Simulation summary

Calculations on Ga4NAs2Sb (I-42m) (at 0.5 GPa) with GGA-PBEsol yield a calculated VBM–CBM gap of 0.28 eV.
Calculations on tetragonal hafnium niobium germanide (Hf<sub>2</sub>NbGe) (P4/mmm) with GGA-PBEsol yield a room-temperature resistivity of 30.3 μΩ·cm.
Calculations on tetragonal Ta-W-Ni compound Ta<sub>2</sub>WNi (P4/mmm) with EAM (force field) yield a volume of 15.5 Å³ per atom.
With LAK, we obtain for orthorhombic rubidium thallium iodide (Rb<sub>2</sub>TlI<sub>3</sub>) (Immm) (remark: doubtful: it includes the strain energy of another functional's geometry) a formation energy from the elements of -1.57 eV/atom.